[scalar-relativistic r²SCAN] neutral Cu atom interacting with a neutral Tc atom in vacuum, sign convention: + for a positive Tc end, state: lowest found: μ(R = 0.7 Å) = 3.40 D, μ(R = 0.8 Å) = 3.75 D, μ(R = 0.9 Å) = 3.86 D, μ(R = 1 Å) = 3.73 D, μ(R = 1.1 Å) = 3.53 D, μ(R = 1.2 Å) = 3.30 D
[ωB97X-D3(BJ)] gaseous MoO2(N(CH3)2)I: electric dipole moment = 4.99 D
[PBE0-D3(BJ)] gaseous SiBr3Cl: μ = 0.17 D, HOMO energy = -8.67 eV, calculated HOMO-LUMO gap = 7.10 eV, zero-point correction = 15.1 kJ/mol, Sm° (T = 298 K) = 376 J/(mol K)
[scalar-relativistic r²SCAN] neutral Ag atom interacting with a neutral Te atom in vacuum, sign convention: + for a positive Te end, state: lowest found: μ(R = 0.35 Å) = -0.43 D, μ(R = 0.4 Å) = -0.61 D, μ(R = 0.45 Å) = -2.96 D, μ(R = 0.5 Å) = -3.21 D, μ(R = 0.6 Å) = 1.23 D, μ(R = 0.7 Å) = 1.05 D
[ωB97X-D3(BJ)] gaseous Ta(N(CH3)2)Cl4: electric dipole moment = 4.71 D
[scalar-relativistic r²SCAN] neutral Fe atom interacting with a neutral Ag atom in vacuum, sign convention: + for a positive Ag end, state: lowest found: μ(R = 2.2 Å) = -0.24 D
[scalar-relativistic r²SCAN] neutral Ge atom interacting with a neutral I atom in vacuum, sign convention: + for a positive I end, state: lowest found: μ(R = 0.3 Å) = -3.34 D, μ(R = 0.35 Å) = -0.80 D, μ(R = 0.4 Å) = -0.60 D, μ(R = 0.45 Å) = -0.67 D, μ(R = 0.5 Å) = -2.60 D, μ(R = 0.6 Å) = -0.67 D
[PBE0-D3(BJ)] gaseous AsMeCl2: molecular dipole moment = 2.62 D, HOMO level = -7.81 eV, calculated HOMO–LUMO gap = 6.33 eV, ZPE correction to the electronic energy = 103.8 kJ/mol, standard-state entropy at 298 K = 338 J/(mol K), wavenumber of the strongest IR-active mode in the harmonic approximation = 387 cm^-1
[scalar-relativistic r²SCAN] neutral Li atom interacting with a neutral Tl atom in vacuum, sign convention: + for a positive Tl end, state: lowest found: μ(R = 0.4 Å) = -0.86 D, μ(R = 0.45 Å) = -0.81 D, μ(R = 0.5 Å) = -0.84 D, μ(R = 0.6 Å) = -1.29 D, μ(R = 0.7 Å) = -2.29 D, μ(R = 0.8 Å) = -3.16 D
[scalar-relativistic r²SCAN] neutral He atom interacting with a neutral Pb atom in vacuum, sign convention: + for a positive Pb end, state: lowest found: μ(R = 0.1 Å) = -0.21 D, μ(R = 0.125 Å) = -0.20 D, μ(R = 0.15 Å) = -0.21 D, μ(R = 0.2 Å) = -0.29 D, μ(R = 0.25 Å) = -0.43 D, μ(R = 0.3 Å) = -0.56 D
[ωB97M-V without VV10//ωB97X-D3(BJ)] gaseous AlHMe2, name: hydridodimethylaluminium (DMAH): electric dipole moment = 0.64 D
[PBE0-D3(BJ)] gaseous Zn(CF3)Cl: molecular dipole moment = 0.34 D, HOMO level = -9.30 eV, calculated HOMO–LUMO gap = 8.02 eV, ZPE correction to the electronic energy = 38.7 kJ/mol, standard-state entropy at 298 K = 344 J/(mol K), wavenumber of the strongest IR-active mode in the harmonic approximation = 1104 cm^-1
[ωB97X-D3(BJ)] gaseous SiH(OCH3)3: electric dipole moment = 1.43 D
[scalar-relativistic r²SCAN] an isolated pair of neutral C and As atoms, lowest electronic state found, positive if the As end is positive: μ(R = 0.4 Å) = 3.51 D, μ(R = 0.45 Å) = 3.72 D, μ(R = 0.5 Å) = 3.19 D, μ(R = 0.6 Å) = -0.13 D, μ(R = 0.7 Å) = -0.75 D, μ(R = 0.8 Å) = 0.22 D
[scalar-relativistic r²SCAN] neutral P atom interacting with a neutral Ti atom in vacuum, sign convention: + for a positive Ti end, state: lowest found: μ(R = 0.15 Å) = -1.10 D, μ(R = 0.2 Å) = -0.88 D, μ(R = 0.25 Å) = 2.56 D, μ(R = 0.3 Å) = -0.16 D, μ(R = 0.35 Å) = -0.64 D, μ(R = 0.4 Å) = 6.38 D
[ωB97M-V without VV10//ωB97X-D3(BJ)] gaseous nPrSH, name: 1-propanethiol: electric dipole moment = 1.60 D
[ωB97M-V without VV10//ωB97X-D3(BJ)] gaseous CoEt(CO)3, name: tricarbonyl(ethyl)cobalt: electric dipole moment = 2.28 D
[scalar-relativistic r²SCAN] neutral Ca atom interacting with a neutral Kr atom in vacuum, sign convention: + for a positive Kr end, state: lowest found: μ(R = 3.25 Å) = 2.32 D, μ(R = 3.5 Å) = 1.75 D, μ(R = 3.75 Å) = 1.23 D, μ(R = 4 Å) = 0.82 D
[scalar-relativistic r²SCAN] neutral Ti atom interacting with a neutral Ba atom in vacuum, sign convention: + for a positive Ba end, state: lowest found: μ(R = 0.7 Å) = -3.31 D, μ(R = 0.8 Å) = -0.50 D, μ(R = 0.9 Å) = 1.78 D, μ(R = 1 Å) = 2.07 D, μ(R = 1.1 Å) = 2.36 D, μ(R = 1.2 Å) = 0.55 D
[PBE0-D3(BJ)] gaseous Ca(allyl)2: molecular dipole moment = 0.81 D, HOMO level = -5.41 eV, calculated HOMO–LUMO gap = 4.42 eV, ZPE correction to the electronic energy = 357.4 kJ/mol, standard-state entropy at 298 K = 394 J/(mol K), wavenumber of the strongest IR-active mode in the harmonic approximation = 1581 cm^-1
[ωB97M-V without VV10//ωB97X-D3(BJ)] gaseous ZnCpEt, name: (cyclopentadienyl)(ethyl)zinc: electric dipole moment = 0.23 D
[PBE0-D3(BJ)] gaseous Pb(OEt)2: molecular dipole moment = 2.67 D, HOMO level = -7.14 eV, calculated HOMO–LUMO gap = 5.08 eV, ZPE correction to the electronic energy = 364.4 kJ/mol, standard-state entropy at 298 K = 437 J/(mol K), wavenumber of the strongest IR-active mode in the harmonic approximation = 1128 cm^-1
[ωB97M-V without VV10//ωB97X-D3(BJ)] gaseous RuCpMe(CO)2, name: dicarbonyl(cyclopentadienyl)(methyl)ruthenium: electric dipole moment = 3.14 D
[PBE0-D3(BJ)] gaseous Co(OAc)2: molecular dipole moment = 0.12 D, HOMO level = -7.89 eV, calculated HOMO–LUMO gap = 6.02 eV, ZPE correction to the electronic energy = 269.7 kJ/mol, standard-state entropy at 298 K = 448 J/(mol K), wavenumber of the strongest IR-active mode in the harmonic approximation = 1525 cm^-1
[scalar-relativistic r²SCAN] neutral Ne atom interacting with a neutral W atom in vacuum, sign convention: + for a positive W end, state: lowest found: μ(R = 1.2 Å) = -2.19 D, μ(R = 1.3 Å) = -3.16 D, μ(R = 1.4 Å) = -2.66 D, μ(R = 1.5 Å) = -2.36 D, μ(R = 1.6 Å) = -2.20 D, μ(R = 1.8 Å) = -2.14 D
[PBE0-D3(BJ)] gaseous ZrCp2(NMe2)2: molecular dipole moment = 0.66 D, HOMO level = -5.26 eV, calculated HOMO–LUMO gap = 4.73 eV, ZPE correction to the electronic energy = 873.8 kJ/mol, standard-state entropy at 298 K = 571 J/(mol K), wavenumber of the strongest IR-active mode in the harmonic approximation = 2948 cm^-1
[scalar-relativistic r²SCAN] neutral C atom interacting with a neutral Xe atom in vacuum, sign convention: + for a positive Xe end, state: lowest found: μ(R = 1.6 Å) = 4.18 D, μ(R = 1.8 Å) = 3.87 D, μ(R = 2 Å) = 3.44 D, μ(R = 2.2 Å) = 2.96 D, μ(R = 2.4 Å) = 2.49 D
[PBE0-D3(BJ)] gaseous ZrF4(OH2): molecular dipole moment = 4.56 D, HOMO level = -11.03 eV, calculated HOMO–LUMO gap = 9.98 eV, ZPE correction to the electronic energy = 86.8 kJ/mol, standard-state entropy at 298 K = 394 J/(mol K), wavenumber of the strongest IR-active mode in the harmonic approximation = 665 cm^-1
[scalar-relativistic r²SCAN] neutral K atom interacting with a neutral Sr atom in vacuum, sign convention: + for a positive Sr end, state: lowest found: μ(R = 0.25 Å) = 3.15 D, μ(R = 0.3 Å) = 2.37 D, μ(R = 0.35 Å) = 1.60 D, μ(R = 0.4 Å) = 0.42 D, μ(R = 0.45 Å) = 0.00 D, μ(R = 0.5 Å) = 0.06 D
[PBE0-D3(BJ)] gaseous WCl4: molecular dipole moment = 0.01 D, HOMO level = -6.56 eV, calculated HOMO–LUMO gap = 3.63 eV, ZPE correction to the electronic energy = 12.4 kJ/mol, standard-state entropy at 298 K = 379 J/(mol K), wavenumber of the strongest IR-active mode in the harmonic approximation = 413 cm^-1
[rev-vdW-DF2] gaseous Nb2Br10, from the crystal with space group P-1, 1 formula unit per primitive cell: electric dipole moment = 0.00 D, minimum harmonic wave number = 27 cm^-1, average Nb–Br bond length = 2.548 Å
[scalar-relativistic r²SCAN] neutral F atom interacting with a neutral Kr atom in vacuum, sign convention: + for a positive Kr end, state: lowest found: μ(R = 1.6 Å) = 0.93 D, μ(R = 1.8 Å) = 1.74 D, μ(R = 2 Å) = 1.98 D, μ(R = 2.2 Å) = 1.86 D, μ(R = 2.4 Å) = 1.61 D